Formula	Symmetry	Functional	Result
ZnBa₂F₆	I4/mmm	DFT-HSE06	optical permittivity ε_opt 2.43; optical index n 1.56; refractive index anisotropy (Δn) 0.009; reflectance R (hν < Eg) 0.048; electronic polarizability αe 10.4 Å³ per formula unit
CuBC₄N₄ (copper(I) tetracyanoborate)	P4̄3m	DFT-r2SCAN	largest phonon frequency in the Brillouin zone 2315 cm^-1; mean vibrational frequency 620 cm^-1; θD (from mean phonon frequency) 1189 K; maximum phonon gap 1318 cm^-1; energy of zero-point lattice vibrations 115.3 meV atom⁻¹; specific heat at constant volume at 298 K 0.920 J g⁻¹ K⁻¹